DFT results

According to r²SCAN+rVV10, a nanosheet of SiH [P-3m1, no. 164] (1-layer slab) has an ionization energy of 5.28 eV.